DFT results

[r2SCAN] Ru in P63/mmc, no. 194, ordered alloy with Ca on 1 of 16 Ru sites, P-6m2 Ru15Ca cell, zero net charge, [0001] tensile loading, transverse and shear stresses relaxed (remark: run without spin, though a magnetic state lies lower at the highest stress): separation of the neighboring ruthenium atoms pulled apart most under tensile loading to 12.5% strain = 3.093 Å, separation of the neighboring ruthenium atoms pulled apart most under tensile loading to 15% strain = 3.178 Å, separation of the neighboring ruthenium atoms pulled apart most under tensile loading to 17.5% strain = 3.258 Å, separation of the neighboring ruthenium atoms pulled apart most under tensile loading to 20% strain = 3.338 Å